Calculated properties

orthorhombic Zn2CuGaSe4 [Amm2]
functional: DFT (PBEsol)
atomic volume: 22 Å3/atom

Ru3Ni2Cu [P4mm]
functional: LAK
calculated bandgap: 0.0 eV

tetragonal MgLa2Li3Al4 [P-4m2]
functional: DFT (PBEsol)
enthalpy of formation: -0.1 eV/atom

tetragonal PtPd5As [P4/mmm], (001)-plane biaxial strain: +1.5%, cell clamped out of plane
functional: MACE-MPA-0 (machine-learned potential)
strain energy: 7.005 meV/atom
average in-plane stress (tensile positive): 4.463 GPa

cubic Sc2RuPd [Fm-3m]
functional: optB86b-vdW
calculated bandgap: 0.0 eV

orthorhombic CdCoF5 [Immm], +3.6% [010]/[001] shear strain
functional: vdW-DF-cx
electronic DOS in a window of about ±0.2 eV centered on the Fermi energy: 0.756 states/eV per atom
spin polarization near the Fermi level: -74.47 %
highest spin moment of any atom: 2.771 μB

trigonal Cd4S2SeTe [P3m1], -2% [0001] uniaxial strain
functional: AM05
remark: doubtful: the gap is so narrow that the bands may be crossed or inverted
calculated bandgap: 0.1 eV

tetragonal FeCoPd6 [P4/mmm]
functional: MS-PBEl
electronic DOS in a window of about ±0.2 eV centered on the Fermi energy: 0.760 states/eV per atom
spin polarization near the Fermi level: -32.96 %
highest spin moment of any atom: 3.410 μB

La4SbP2S [P2/m]
functional: r2SCAN meta-GGA
atomic volume: 29 Å3/atom

tetragonal Au4ZrS4 [I-42m]
functional: r2SCAN meta-GGA
strong-absorption edge at α = 10 × 10⁴ cm⁻¹: 1.983 eV
reflectivity at 589 nm: 33.87 %
RI at 589 nm: 3.647
k (589 nm): 0.681
RI at 193 nm: 2.094
k (193 nm): 1.395

orthorhombic C6H2Br2N2O [P212121], at a pressure of 2 GPa
functional: r2SCAN+D3(BJ)
lowest Γ-point phonon frequency excluding acoustic modes (imaginary reported as negative): 22.23 1/cm

tetragonal CuIn5 [P4/mmm], (100) in-plane biaxial strain of -1.5%
functional: r2SCAN+D3(BJ)-ATM
calculated bandgap: 0.0 eV